compound, space group, case, method, remark, result, experiment
monoclinic C7H4Cl2O, "P21, #4", ε_biax = -1.5% in the (001) plane, rVV10, doubtful, directional harmonic mean hole mass ⟨1/mh*⟩⁻¹ 2.283 m_0, -
AuC2N3, Cmcm, -, r²SCAN, doubtful, directional harmonic mean hole mass ⟨1/mh*⟩⁻¹ 0.851 m_0, -
cubic perovskite GeTiO3, -, -, TM, doubtful, directional harmonic mean hole mass ⟨1/mh*⟩⁻¹ 1.458 m_0, -
Al3Cu3SeS5, P31m, -, PBEsol, -, directional harmonic mean hole mass ⟨1/mh*⟩⁻¹ 1.126 m_0, -
triclinic C30H12O4, "P-1, #2", under an applied pressure of 4 GPa, rVV10, -, directional harmonic mean hole mass ⟨1/mh*⟩⁻¹ 1.165 m_0, -
cubic NaCa4Ta3O12, "Im-3m, #229", -, r2SCAN+rVV10, doubtful, directional harmonic mean hole mass ⟨1/mh*⟩⁻¹ 3.000 m_0, -
rhombohedral YSc2In2N5, "R3m, #160", under uniaxial strain of +0.75% in the [0001] direction, r²SCAN, -, directional harmonic mean hole mass ⟨1/mh*⟩⁻¹ 0.433 m_0; strain energy 0.645 meV per atom; uniaxial tensile stress (negative in compression) 2.463 GPa, -
tetragonal SrMoO4, "I41/amd, #141", -, PBEsol, doubtful: two programs disagree under PBEsol, directional harmonic mean hole mass ⟨1/mh*⟩⁻¹ 9.152 m_0, -
triclinic Y4N2STeSe, "P-1, #2", "P-1 configuration, 80% heteroatomic pairs", vdW-DF3-opt2, -, directional harmonic mean hole mass ⟨1/mh*⟩⁻¹ 0.470 m_0, -
rhombohedral Cu2InGaO4, "R-3m, #166", -, r²SCAN, doubtful, directional harmonic mean hole mass ⟨1/mh*⟩⁻¹ 3.024 m_0, -
orthorhombic InSc3N4, "Imm2, #44", -, GAM, -, directional harmonic mean hole mass ⟨1/mh*⟩⁻¹ 0.458 m_0, -
LaAlSe3, R-3c, -, PBEsol, -, directional harmonic mean hole mass ⟨1/mh*⟩⁻¹ 0.302 m_0, -
monoclinic KTlO, "C2/m, #12", under uniaxial strain of -3.6% in the [010] direction, LDA, -, directional harmonic mean hole mass ⟨1/mh*⟩⁻¹ 1.443 m_0, -
cubic RbMnCl3, "Pm-3m, #221", -, MS1, -, directional harmonic mean hole mass ⟨1/mh*⟩⁻¹ 1.359 m_0; largest atomic spin magnetic moment 4.502 μB, "RbMnCl3 (phase not stated): ordered moment 3.9 μB (for Mn, 4.2 K, from (100)+(003)+(101) magnetic lines, neutron diffraction)"
tetragonal Rb2CdGeSe4, "I-4, #82", -, LAK, -, directional harmonic mean hole mass ⟨1/mh*⟩⁻¹ 0.895 m_0; optical transition energy (median) 5.826 eV, -
MgZn7O8, Cm, "+1.6% biaxial strain in the (100) plane, other dimensions held", vdW-DF-C09, -, directional harmonic mean hole mass ⟨1/mh*⟩⁻¹ 0.599 m_0, -